Computed values

alpha-B6O, uniaxial strain ∥ [0001]: -3% / MACE-MPA-0 (machine-learned potential) / strain-induced change in total energy 9.085 meV per atom / tension-positive uniaxial stress -13.38 GPa
BaZrIn6 (No. 123) / PET-MAD-S 1.6 (machine-learned potential) / C44 32.66 GPa
Mg2ZrGeO6 (R3) / LDA / electron effective mass 0.61 m_0
TaZrCN (R3m) / AM05 / V/N 11 Å^3/atom
PdPtGeSi (No. 6), (001) in-plane biaxial strain of +1.5%, no out-of-plane cell relaxation / PBEsol / near-Fermi-level density of states (DOS, window half-width ≈ 0.2 eV) 0.255 states/eV per atom / strain-induced change in total energy 7.155 meV per atom / mean biaxial stress (tension positive) 5.051 GPa
ZrTi6N7 (No. 12), -1.6% equibiaxial strain in (001) / PBEsol / V/N 9 Å^3/atom
AlInZr2N4 (No. 65) / PBEsol / heat of formation -1.1 eV per atom
InAlO3 (No. 146), +0.75% equibiaxial strain in (0001) / GLLB-SC / calculated bandgap 4.6 eV